Simulation summary

- otherwise clean GaSb(110), reaction H* + H* → H2(g) (recombinative desorption) at two top atoms that face each other across a trough (Ga-H and Sb-H), 1.58 nm² cell: RPBE//r2SCAN+rVV10 (remark: not checked against measurements) reaction energy (to the separated products) -0.63 eV, reaction energy (to the adsorbed products, before desorption) -0.57 eV, desorption energy of the gaseous product -0.06 eV
- P at the Si site with added H near the interface of a HfO2/SiO2 bilayer on Si0.75Ge0.25(001) strained to match Si, d = 2.1 Å into Si0.75Ge0.25, measured from interface 1 (SiO2 on the upper (001) face of Si0.75Ge0.25): DFT (r2SCAN) (remark: one site in one model; includes a wider rearrangement of the stack; not checked against measurements) passivation reaction energy (negative if exothermic) exchanging atoms with H2 molecules (Fermi level at mid-gap of Si0.75Ge0.25) -0.66 eV
- 2H-MoTe2 (P63/mmc) with 6.25% of the Te atoms replaced by N (1.6×10²¹ cm⁻³), layered bulk, neutral dopants in a periodic supercell, undoped r2SCAN+rVV10 lattice parameters, without SOC: LAK on r2SCAN+rVV10 geometries (remark: not checked against measurements) shift of the valence band edge on doping (aligned at the host's cores) -0.310 eV, spectral weight kept by the valence band edge 63 %, share of the valence band edge on N 2.0 %, shift of the conduction band edge on doping (aligned at the host's cores) 0.175 eV, spectral weight kept by the conduction band edge 74 %, share of the conduction band edge on N 0.4 %
- β-gallium(III) oxide, (C_O + Fe_Ga) complex, charge +1, spin 2, on the Ga site with 6 O at a mean 2.00 Å and the O site with 3 Ga at a mean 1.87 Å, about Cs symmetry, nucleus: Fe with 5 O at 1.93 to 2.10 Å and 1 C at 2.09 Å, part of the defect and with the most spin: DD-PBE0 on HSE06 geometries (remark: may be spin-contaminated) net spin on the atom (in its Voronoi cell) 4.041 electrons